Computed values

Formula	Symmetry	Case	Method	Remark	Result
SnGe3S4	Pmmm	-	HSE06	-	DOS near E_F (about ±0.2 eV) 0.013 states/eV per atom
MgMnCu4Zn2	P4/mmm	+1.5% biaxial strain in the (100) plane	r2SCAN	-	magnetic moment per atom 0.0 μB/atom
HgGeSe	Pmn21, #31	+3.6% biaxial (001) strain at constant perpendicular cell length	PBEsol	doubtful	shortest Ge–neighbor distance in the first coordination shell 2.603 Å
Sr2ZrHfO6	Fm-3m, #225	-	HSE06	-	calculated E_g 5.1 eV